According to DFT-PBE, GeSi4C4Sn (Imm2) has a density of states within about 0.2 eV of the Fermi level of 0.094 states/eV per atom.